Simulation summary

r²SCAN+rVV10 predicts that V_O near the a-HfO2/1L-WSe2 interface (3.2 Å into the amorphous HfO2 from interface 1, at a site bonded to 3 Hf) (remark: one site in one model; one charge is only metastable; the defect moves or rebonds away from this site; the same calculation in HSE06 missed its lab check) has a Fermi level at the +1/0 charge-state crossover, relative to the monolayer WSe2 VBM of 1.43 eV.